Simulation summary

| compound | system | method | remark | ⁶⁹Ga isotropic hyperfine coupling [MHz] | anisotropic part (A∥ − a<sub>iso</sub>)/2 of the ⁶⁹Ga hyperfine interaction [MHz] |
|---|---|---|---|---|---|
| GaN | complex of a substitutional Sn impurity at the Ga site and a Ga vacancy defect, charge -1, spin 1/2, about C1 symmetry, nucleus: Ga with 4 N at 1.95 Å, 3.48 Å from the atom with the most spin | DD-PBE0 on HSE06 geometries | the isotropic part lacks core polarization | -7.53 | 0.46 |